Calculated properties

[RPBE//rev-vdW-DF2] the reaction CH3CH2OH* → CH3CHOH* + H* on Ru(0001) precovered with 5.9 CH3 per nm², 1.02 nm² cell (remark: the reactant is unbound in this method, so this means little): transition-state energy relative to the adsorbed reactant = 1.18 eV
[LDA] anion-doped polar o-Hf0.5Zr0.5O2 with 3.12% of the anion sites occupied by N and 1.56% of the O sites vacant as charge compensation, (001) epitaxial film, biaxial strain of -2%, alloy modelled by one Hf16Zr16O61N2 SQS, spatially uniform switching where the spacer layers turn polar and the polar layers turn into spacers (remark: not checked against measurements): activation barrier for ferroelectric switching = 65.3 meV per formula unit, total energy change on polarization reversal with the dopant configuration frozen = 41.9 meV per formula unit, Ps along c (ΔP/2) = 58.9 μC/cm²
[transition-state theory on RPBE with PBEsol's prefactor] W adatom on Zr(0001) (remark: the same calculation in r2SCAN+rVV10 missed its lab check on barriers; the program warned about an electronic state; functionals disagree on its spin; the slab's magnetism may be an artefact; the prefactor is assumed, and may be tenfold off): rate constant kex(25 °C) per path for exchange with a surface atom = 11000 s⁻¹, rate constant kex(100 °C) per path for exchange with a surface atom = 480000 s⁻¹, rate constant kex(250 °C) per path for exchange with a surface atom = 3.7e+07 s⁻¹, rate constant kex(400 °C) per path for exchange with a surface atom = 4.1e+08 s⁻¹
[CCSD(T)//ωB97X-D3(BJ)] the gas-phase dissociative electron attachment e⁻ + NbCl4(NHMe) → NbCl4 + NHMe⁻ (remark: not checked against measurements; some of this molecule's thresholds have a large triples correction): 0 K thermochemical threshold energy = 2.34 eV